Computed values

When K3FeIn2O6 (C2/m) is calculated with r2SCAN+U shifted to the HSE06 gap, the refractive index extrapolated to infinite wavelength is 1.91, the electronic dielectric constant is 3.65, the refractive index at 589 nm is 1.96, the zero-frequency electronic birefringence Δn(0) is 0.106, the birefringence at a wavelength of 589 nm is 0.124 and the Abbe coefficient is 24. When C8H12B2N4O5 (P21212) is calculated with r2SCAN+rVV10 shifted to the HSE06 gap, the refractive index extrapolated to infinite wavelength is 1.70, the electronic dielectric constant is 2.87, the refractive index at 589 nm is 1.72, the zero-frequency electronic birefringence Δn(0) is 0.219, the birefringence at a wavelength of 589 nm is 0.235 and the Abbe coefficient is 35.